Computed values

| crystal | case | theory | remark | result |
|---|---|---|---|---|
| baddeleyite-type hafnium dioxide | N at the O position (N_{O}), charge +4, at a 3-fold site of O, C1 symmetry, local vibrational mode: the 2nd highest of 2, an asymmetric O-N-O stretch | DFT-r2SCAN | its lab check passed, but had no case like this | isotope shift of the harmonic wavenumber (¹⁵N in place of ¹⁴N at the defect's N) -18.5 cm-1 |
| InGaZnO₄ quenched into the amorphous state at 270 K ps⁻¹ | O atom (bonded to 2 In, 1 Ga and 1 Zn at 1.89 to 2.35 Å), quenched sample no. 3, free of defects | DFT-r2SCAN | such values missed their lab check; a learned potential made the glass; the sign means little, as η is near 1 | quadrupole coupling C_Q of ¹⁷O 3.06 MHz; field-gradient asymmetry η 0.90 |
| amorphous SiO2 with 4.1 OH per nm² | band of the bend of OH bonded to Si (3 modes per cell) at the reacting site after the step O-H* + HfCl4 → O-HfCl3* + HCl, 1.5 nm² cell | r²SCAN+rVV10 | such values missed their lab check in r2SCAN+rVV10; one small patch, and a learned potential made the glass; the product may have lower forms | harmonic wavenumber (intensity-weighted mean) 879 cm-1 |
| single Cu adatom on a single pseudomorphic layer of Ru on Mo(110) | - | transition-state theory on PBEsol with r²SCAN+rVV10's prefactor | not checked against measurements; the added element's arrangement is assumed; the prefactor is assumed, and may be tenfold off | rate per path of hopping in the second easiest direction (25 °C) 490 s⁻¹; rate per path of hopping in the second easiest direction (100 °C) 48000 s⁻¹; rate per path of hopping in the second easiest direction (250 °C) 8.8e+06 s⁻¹; rate per path of hopping in the second easiest direction (400 °C) 1.6e+08 s⁻¹ |
| (111)-oriented Si with 100% of its top-layer atoms carrying one CH₃ apiece | etch step (*Si)3Si(CH3) + H2O(g) + H2O(g) → (*Si)3Si(OH) + CH4(g) + H2O(g) (H2O replacing CH3, with a second H2O as the proton's relay), supercell cross-section 1.15 nm² | r²SCAN+rVV10 | its k-points omit Γ, so the gap may be too wide | lowest unoccupied level of the slab (after the step, with any gaseous product gone, relative to vacuum) -2.77 eV |
| Hf₀.₅Zr₀.₅O₂ in the tetragonal P42/nmc phase with 12.5% tin substitution on the cation sublattice | fully relaxed, single Hf₁₄Zr₁₄Sn₄O₆₄ SQS | DFT-r2SCAN | the same calculation in r2SCAN+rVV10 missed its lab check | energy relative to the polar Pca21 phase 41.9 meV per formula unit |
| reaction Ru(C2H5)Cp(CO)2* → RuCp(CO)2* + C2H5* on Ru(10-15) | - | rev-vdW-DF2 | - | Ru-C distance in the transition state (breaking bond) 2.73 Å; magnitude of the transition state's imaginary frequency (rigid slab) 397 cm-1; net Bader charge on the adsorbate in the transition state -0.93 e; zero-point correction to the forward barrier 0.00 eV |